DFT results

Crystal	Space group	Method	Remark	Formation energy from the elements [eV per atom]
cubic Pt6AuBi	Fm-3m	HSE	-	-0.1
orthorhombic Ba2Cd2In	Immm	r²SCAN	-	-0.4
tetragonal ZrRhCuSi2	I-4m2	revTPSS	-	-0.8
tetragonal Ag2HgSnTe4	I-42m	LDA	doubtful: it includes the strain energy of another functional's geometry	-0.1
trigonal SnSi5C6	P3m1	GGA-PBEsol	-	0.0
tetragonal BeZnSnPbAs4	I-4	r²SCAN	-	-0.2
orthorhombic Ti4C3N	Cmmm	GGA-PBEsol	doubtful: two programs disagree under PBEsol	-1.2
monoclinic AsP3Te6	Pm	rSCAN	doubtful: it includes the strain energy of another functional's geometry	0.1
IrCo3Si4	R3	r²SCAN	-	-0.5
triclinic Ga4AlAs4N	P1	rev-vdW-DF2	doubtful: it includes the strain energy of another functional's geometry	-0.4
RbLi2YCl6	R-3	HSE	-	-2.2
monoclinic CaMgLuWO6	Cm	LDA	doubtful: it includes the strain energy of another functional's geometry	-3.1